With DFT-PBEsol, we obtain for the (010) surface of monoclinic Rb₂SrSn₂Se₄ (C2/m) (8.4 Å slab) a calculated band gap of 1.33 eV.
Calculations on trigonal TiV₃C₂P₂ (P3m1) with DFT-PBEsol (remark: without LO-TO splitting) yield an ω_max(Γ) of 664 1/cm.
With r²SCAN+D3(BJ), we obtain for Sb substituting for O in AgNCO (P21/m) (1 in 8) (remark: doubtful: the result may have an error that comes from the set-up or the analysis) a maximum spin magnetic moment on a single atom of 0.122 Bohr magnetons.
Calculations on the (112̄0) surface of rhombohedral Y₂PtTe (R3m) (12.4 Å slab) with DFT-HSE06 yield a calculated band gap of 0.00 eV.
With r²SCAN+D3(BJ), we obtain for a freestanding sheet of monoclinic WSSe (Pm) (number of layers: 4) a harmonic mean of the directional hole effective masses of 0.826 m_e.
With optB88-vdW, we obtain for monoclinic ScHf₅C₆ (C2/m) (remark: doubtful: it includes the strain energy of another functional's geometry) a ΔHf of -1.06 eV/atom.
With DFT-PBEsol, we obtain for tetragonal Mg₂Sc₂Ir₄B (I4/mmm) an average DOS within approximately ±0.2 eV of the Fermi level of 0.299 states/eV per atom, a G_VRH of 55.25 GPa, an E_Hill of 149.0 GPa, an elastic tensor component C11 of 292.5 GPa, an elastic tensor component C12 of 75.39 GPa and an elastic tensor component C13 of 124.6 GPa.
Calculations on the (101) surface of tetragonal CaV₂Ga₄ (I4/mmm) (12.1 Å slab) with rMS-RPBEl yield a WF of 4.49 eV.
With DFT-PBEsol, we obtain for the (010) surface of monoclinic ordered InP₀.₅Sb₀.₅ (P2₁/m) (8.3 Å slab) (remark: doubtful) an average DOS within approximately ±0.2 eV of the Fermi level of 0.364 states/eV per atom.
Calculations on the (101) surface of Sr6Sb3O2 (I4/mmm) (14.6 Å film) with AM05 (remark: doubtful: it includes the strain energy of another functional's geometry) yield a surface energy γ of 0.56 J m-2.
Calculations on tetragonal CoPd₂ (I4/mmm) with MEAM (force field) yield a V/N of 13.5 A^3/atom.
Calculations on a freestanding sheet of monoclinic ordered Sn₀.₇₅Ge₀.₂₅SSe (Pm) (1-layer-thick film) with r²SCAN+D3(BJ) yield a ΔHf of -0.36 eV/atom.
Calculations on the (111) surface of cubic Fe₃As (Pm3̄m) (4.1 Å slab) with HSEsol (remark: doubtful) yield a spin polarization ratio near the Fermi energy of -41.94 %.
Calculations on substitutional O on the C site (O_{C}) (site 2 of 2) in trigonal Mo₂C (P3̄1m) (1 out of 9) with r²SCAN+SOC yield an average DOS within approximately ±0.4 eV of the Fermi level of 0.624 states/eV per atom.
With DFT-r2SCAN, we obtain for tetragonal ordered Ti₃Fe₂Al₀.₅In₀.₅ (I4/mmm) an average DOS within approximately ±0.4 eV of the Fermi level of 0.613 states/eV per atom and a mixing enthalpy with respect to P4/mmm Ti₃Fe₂Al and P4/mmm Ti₃Fe₂In of 11.69 meV per atom.
With DFT (LDA), we obtain for the (110) surface of TaIr (P4/mmm) (8.1 Å film) a surface energy γ of 3.75 J m-2.
With SCAN, we obtain for MnP-type VS a calculated band gap of 0.00 eV.
With r²SCAN+D3(BJ)-ATM, we obtain for P substituting for N in La3NTe3 (C2/m) (1 in 4) a calculated width of the largest electronic gap close to EF of 1.267 eV and a calculated occupied-unoccupied gap of 1.267 eV.
Calculations on the (101̄0) surface of rhombohedral TaW₆ (R3̄) (10.3 Å slab) with DFT-r2SCAN yield an average nearest-neighbor distance of 2.666 angstrom, a slab thickness between the outermost nuclei of 9.434 angstrom and a minimum atomic pair distance r_min of 2.526 angstrom.
With DFT-PBEsol, we obtain for substitutional Pt on the Co site (Pt_{Co}) in tetragonal CoNi₂Zn (I4/mmm) (1 out of 8) an average DOS within approximately ±0.4 eV of the Fermi level of 1.085 states/eV per atom, a spin polarization ratio near the Fermi energy of -55.05 % and a maximum spin magnetic moment on a single atom of 1.558 Bohr magnetons.
With DFT-r2SCAN, we obtain for substitutional Re on the Mn site (Re_{Mn}) in hexagonal Mn₃Al₁₀ (P6₃/mmc) (1 out of 6) an a-axis lattice constant of 7.532 angstrom, a cell length c of 7.885 angstrom, an average distance from the impurity site to the 12 nearest atoms of 2.655 angstrom and a lattice volume change on a per-atom basis of 1.727 %.
Calculations on CaAgNi4 (I-4m2) with DFT-PBEsol yield an average DOS within approximately ±0.4 eV of the Fermi level of 1.094 states/eV per atom, a G_VRH of 65.34 GPa, an E_Hill of 169.3 GPa, an isotropic Poisson ratio (VRH) of 0.295, a longitudinal sound speed in the polycrystalline material of 5.359 km s⁻¹ and a vt (polycrystal) of 2.888 km s⁻¹.
With DFT-r2SCAN, we obtain for tetragonal ordered Hf₀.₅Zr₀.₅Ga₃ (P4/mmm) an average DOS within approximately ±0.4 eV of the Fermi level of 0.376 states/eV per atom.
With MS-PBEl, we obtain for Cu substituting for Pt in VWRhPt (Pmmm) (1 in 8) an average DOS within approximately ±0.4 eV of the Fermi level of 0.621 states/eV per atom.
With LAK, we obtain for substitutional P on the O site (P_{O}) (site 4 of 4) in orthorhombic ordered Sn₀.₇₅Ge₀.₂₅O₂ (Pmmm) (1 out of 16) (remark: doubtful: it includes the strain energy of another functional's geometry) an energy of substitution of 7.13 eV.
Calculations on tetragonal CaMg₂Cu₄ (I4/mmm) with DFT-r2SCAN yield an a-axis lattice constant of 6.600 angstrom and a cell length c of 5.406 angstrom.
Calculations on CsRbAg6Te4 (C2/m) with DFT-HSE06 yield a calculated band gap of 2.73 eV.
Calculations on orthorhombic Cu₅Sn (Cmmm) with DFT-r2SCAN yield an a-axis lattice constant of 3.840 angstrom, a unit-cell parameter b of 10.75 angstrom, a cell length c of 3.821 angstrom, a mass per unit volume of 9.190 g cm⁻³, an average nearest-neighbor distance of 2.560 angstrom and a minimum atomic pair distance r_min of 2.500 angstrom.
Calculations on a (100) film of PtSiS (about 9 Å thick, with Se for the outermost S) with MS-B86bl yield an ionization potential (IP) of 4.73 eV.
With r²SCAN+rVV10, we obtain for substitutional Ir on the Be site (Ir_{Be}) in orthorhombic BeSiN₂ (Pna2₁) (1 out of 8) a cell spin magnetic moment of 3 Bohr magnetons and a maximum spin magnetic moment on a single atom of 1.366 Bohr magnetons.
With MS-B86bl, we obtain for tetragonal SrTaNO₂ (I4cm) a V/N of 13.6 A^3/atom.
Calculations on substitutional Co on the Pd site (Co_{Pd}) in tetragonal SrPdAgGe₂ (I4̄m2) (1 out of 5) with DFT-PBEsol yield an energy of substitution of 1.21 eV.